## Hf4Co3Cu [Pmm2]
r2SCAN meta-GGA results
computed band gap: 0.00 eV

## TmAgSi [P-62m]
HSE06 hybrid DFT results
remark: 4f levels left out
computed band gap: 0.00 eV